Calculated properties

Task: estimate the BLYP result for YSO (P1, triclinic) (remark: doubtful).
Answer: electron effective mass 1.20 m₀

Q: What does MVS give for Cs3SO4F (I4/mcm, tetragonal)?
A: The electron effective mass is 0.43 m₀.

Q: What does r2SCAN+D3(BJ) give for NbY3O7 (Cmcm, orthorhombic) (remark: doubtful)?
A: The electron effective mass is 2.00 m₀.

Task: estimate the HSE06 hybrid DFT result for Au2Mo2O7 (P-1) (remark: doubtful).
Answer: electron effective mass 1.51 m₀

Q: What does r2SCAN meta-GGA give for BiIrS (P2_13, cubic) (under uniaxial strain of -2.4% in the [001] direction)?
A: The electron effective mass is 0.41 m₀.

Task: estimate the DFT-LDA result for CdSr2O3 (I4/mmm, tetragonal).
Answer: electron effective mass 0.30 m₀

Q: What does HSE06+D3(BJ) give for C4H8Cl2N8Zn (P2_1/c, monoclinic) (at p = 3 GPa)?
A: The electron effective mass is 2.09 m₀.

Task: estimate the TASK result for MoSrS4 (I4_1/amd, tetragonal) (under biaxial strain of +1.5% in the (001) plane).
Answer: electron effective mass 0.75 m₀

Q: What does GGA-PBEsol give for PbInScCl6 (P312, trigonal)?
A: The electron effective mass is 3.20 m₀.

Q: What does MS1 give for ScPO4 (scandium phosphate) (Cmcm, orthorhombic)?
A: The electron effective mass is 1.38 m₀.

Q: What does HSE12s+SOC give for Pb2AgLiS3 (Cm, monoclinic) (same cell size and shape as NaLiPb2S3)?
A: The electron effective mass is 0.37 m₀.

Task: estimate the r2SCAN meta-GGA result for cubic gallium nitride (under uniaxial strain of -1.6% in the [110] direction).
Answer: electron effective mass 0.17 m₀
Measurements on unstrained GaN (zincblende, F-43m) find an electron mass of 0.15 m_e.

Task: estimate the r2SCAN+rVV10 result for C10H7Sb3 (P-1, triclinic) (remark: doubtful).
Answer: electron effective mass 0.67 m₀

Task: estimate the r2SCAN meta-GGA result for Y2SeH4 (R-3m, rhombohedral).
Answer: electron effective mass 0.55 m₀

Task: estimate the MS1 result for MgNa4Si2Se6 (C2, monoclinic) (under uniaxial strain of -3% in the [100] direction).
Answer: electron effective mass 0.76 m₀

Q: What does r2SCAN+SOC give for Lu8O8H7F (R3m, rhombohedral) (at p = 5 GPa)?
A: The electron effective mass is 0.86 m₀.

Task: estimate the r2SCAN meta-GGA result for Sr2GeO2Te2 (C2/m).
Answer: electron effective mass 1.39 m₀

Q: What does HISS give for C20H16Br2 (P-1, triclinic) (under biaxial strain of -0.75% in the (001) plane)?
A: The electron effective mass is 1.62 m₀.

Task: estimate the GGA-PBEsol result for HgCs2Se2 (C2/m, monoclinic) (same cell size and shape as Cs2HgPo2) (remark: doubtful: a control may not isolate what it is meant to, or may not be quite as described).
Answer: electron effective mass 0.40 m₀

Task: estimate the LAK result for Bi2MgO4 (C2/m, monoclinic) (at p = 1.5 GPa).
Answer: electron effective mass 0.65 m₀

Q: What does vdW-DF3-opt2 give for GaInCu2O4 (R-3m, rhombohedral)?
A: The electron effective mass is 0.49 m₀.

Q: What does r2SCAN meta-GGA give for YTaO4 (yttrium tantalate) (P-4m2, tetragonal) (at p = 5 GPa) (remark: doubtful)?
A: The electron effective mass is 0.73 m₀.

Q: What does r2SCAN meta-GGA give for CdAg2SiS3Te (Cm, monoclinic) (under biaxial strain of +0.8% in the (001) plane)?
A: The electron effective mass is 0.18 m₀.

Q: What does rev-vdW-DF2 give for ZnSn2Mg3O6 (P4mm, tetragonal) (at p = 1.5 GPa)?
A: The electron effective mass is 0.33 m₀.